Simulation summary

formula & system & theory & remark & Bader charge of the attacked Si [e] & Bader charge of the leaving O [e] & Bader charge of the molecule's Br [e] & Bader charge of the transferred H [e] \\
\hline
Si$_{28}$B$_{6}$P$_{4}$O$_{75}$ model of BPSG with three B and two P for every 14 Si & reaction Si-O + HBr → Si-Br + H-O of one molecule with one Si-O bond, reacted configuration for one typical 1.62 Å bond, starting first shell of attacked Si: 4 O, of departing O: 2 Si, starting angle at O 142° & r²SCAN+rVV10 & the glass is a bond-switching model; the attacked bond doesn't fully break & 3.16 & -1.55 & -0.68 & 0.72 \\